DFT results

glassy N0.5714Si0.4286, gold dopant on a silicon site, ⟨…⟩ over sites
functional: HSE06
remark: this method failed its lab check in oxides; a learned potential made the glass; only 2 of 6 sites gave a value
Hubbard correlation energy U_eff of the center with charge -1: 0.94 eV

glassy O71.43Ta28.57, iron at an interstitial site, ⟨…⟩ over sites
functional: HSE06
remark: this method failed its lab check; a learned potential made the glass; only 2 of 6 sites gave a value
Hubbard correlation energy U_eff of the center with charge +3: 1.27 eV

amorphous AlN, interstitial Co, mean over sites
functional: HSE06
remark: this method failed its lab check in oxides; a learned potential made the glass
Hubbard correlation energy U_eff of the center with charge +2: 1.77 eV
Hubbard correlation energy U_eff of the center with charge +1: 1.64 eV

amorphous Al2O3, Ag on Al's site, mean over sites
functional: HSE06
remark: this method failed its lab check; a learned potential made the glass; only 1 of 6 sites gave a value
Hubbard correlation energy U_eff of the center with charge 0: 1.87 eV

glassy Al18.18O63.64Zr18.18, hydrogen dopant on an oxygen site, ⟨…⟩ over sites
functional: HSE06
remark: this method failed its lab check; a learned potential made the glass; only 2 of 6 sites gave a value
Hubbard correlation energy U_eff of the center with charge 0: 0.22 eV

amorphous HfAl2O5, Ir on Al's site, mean over sites
functional: HSE06
remark: this method failed its lab check; a learned potential made the glass
Hubbard correlation energy U_eff of the center with charge +1: 0.83 eV
Hubbard correlation energy U_eff of the center with charge 0: 1.28 eV
Hubbard correlation energy U_eff of the center with charge -1: 0.39 eV

glassy N40O20Si40, ruthenium dopant on a silicon site, ⟨…⟩ over sites
functional: HSE06
remark: this method failed its lab check in oxides; a learned potential made the glass
Hubbard correlation energy U_eff of the center with charge +1: 1.66 eV
Hubbard correlation energy U_eff of the center with charge 0: 1.17 eV
Hubbard correlation energy U_eff of the center with charge -1: 1.50 eV

glassy O66.67Ti33.33, thallium dopant on a titanium site, ⟨…⟩ over sites
functional: HSE06
remark: this method failed its lab check; a learned potential made the glass
Hubbard correlation energy U_eff of the center with charge -2: -1.08 eV

glassy Hf33.33O66.67, silicon dopant on an oxygen site, ⟨…⟩ over sites
functional: HSE06
remark: this method failed its lab check; a learned potential made the glass
Hubbard correlation energy U_eff of the center with charge +1: -0.35 eV
Hubbard correlation energy U_eff of the center with charge 0: 0.91 eV
Hubbard correlation energy U_eff of the center with charge -1: -0.20 eV

glassy N18.18O45.45Si36.36, antimony dopant on a silicon site, ⟨…⟩ over sites
functional: HSE06
remark: this method failed its lab check in oxides; a learned potential made the glass; HSE06 spreads holes too much in silica
Hubbard correlation energy U_eff of the center with charge 0: 0.30 eV

glassy Al28.57Mg14.29O57.14, zirconium dopant on an aluminum site, ⟨…⟩ over sites
functional: HSE06
remark: this method failed its lab check; a learned potential made the glass
Hubbard correlation energy U_eff of the center with charge 0: -0.45 eV

glassy Hf18.18La18.18O63.64, oxygen interstitial, ⟨…⟩ over sites
functional: HSE06
remark: this method failed its lab check; a learned potential made the glass
Hubbard correlation energy U_eff of the center with charge 0: 1.48 eV
Hubbard correlation energy U_eff of the center with charge -1: -0.94 eV

amorphous HfSiO4, As on Si's site, mean over sites
functional: HSE06
remark: this method failed its lab check; a learned potential made the glass
Hubbard correlation energy U_eff of the center with charge 0: -1.75 eV

glassy La18.18O63.64Si18.18, aluminum at an interstitial site, ⟨…⟩ over sites
functional: HSE06
remark: this method failed its lab check; a learned potential made the glass
Hubbard correlation energy U_eff of the center with charge +2: -0.91 eV

amorphous ZnSnO3, holes trapped by the film itself, mean over sites
functional: HSE06
remark: this method failed its lab check; a learned potential made the glass
Hubbard correlation energy U_eff of the center with charge +1: -0.40 eV

glassy Hf18.18N18.18O45.45Si18.18, tungsten dopant on a hafnium site, ⟨…⟩ over sites
functional: HSE06
remark: this method failed its lab check in oxides; a learned potential made the glass
Hubbard correlation energy U_eff of the center with charge +1: 0.75 eV
Hubbard correlation energy U_eff of the center with charge 0: 0.91 eV

glassy Al42.86N14.29O42.86, chlorine dopant on an oxygen site, ⟨…⟩ over sites
functional: HSE06
remark: this method failed its lab check in oxides; a learned potential made the glass; only 1 of 6 sites gave a value
Hubbard correlation energy U_eff of the center with charge 0: -0.37 eV

glassy La40O60, nitrogen dopant on an oxygen site, ⟨…⟩ over sites
functional: HSE06
remark: this method failed its lab check; a learned potential made the glass
Hubbard correlation energy U_eff of the center with charge 0: -0.61 eV

glassy O66.67Zr33.33, carbon dopant on an oxygen site, ⟨…⟩ over sites
functional: HSE06
remark: this method failed its lab check; a learned potential made the glass
Hubbard correlation energy U_eff of the center with charge +1: 0.09 eV
Hubbard correlation energy U_eff of the center with charge 0: 0.25 eV
Hubbard correlation energy U_eff of the center with charge -1: -0.47 eV

glassy Al20La20O60, phosphorus dopant on an aluminum site, ⟨…⟩ over sites
functional: HSE06
remark: this method failed its lab check; a learned potential made the glass; only 2 of 6 sites gave a value
Hubbard correlation energy U_eff of the center with charge +1: -2.46 eV
Hubbard correlation energy U_eff of the center with charge 0: 2.60 eV

glassy In40O60, vanadium dopant on an indium site, ⟨…⟩ over sites
functional: HSE06
remark: this method failed its lab check; a learned potential made the glass
Hubbard correlation energy U_eff of the center with charge +1: 0.77 eV

glassy Ga40O60, molybdenum dopant on a gallium site, ⟨…⟩ over sites
functional: HSE06
remark: this method failed its lab check; a learned potential made the glass
Hubbard correlation energy U_eff of the center with charge +2: 0.79 eV
Hubbard correlation energy U_eff of the center with charge +1: 0.88 eV
Hubbard correlation energy U_eff of the center with charge 0: 1.28 eV

glassy O60Sc40, carbon at an interstitial site, ⟨…⟩ over sites
functional: HSE06
remark: this method failed its lab check; a learned potential made the glass
Hubbard correlation energy U_eff of the center with charge +3: -1.48 eV
Hubbard correlation energy U_eff of the center with charge +2: 1.49 eV
Hubbard correlation energy U_eff of the center with charge +1: -0.20 eV
Hubbard correlation energy U_eff of the center with charge 0: -0.06 eV
Hubbard correlation energy U_eff of the center with charge -1: 0.28 eV
Hubbard correlation energy U_eff of the center with charge -2: 0.76 eV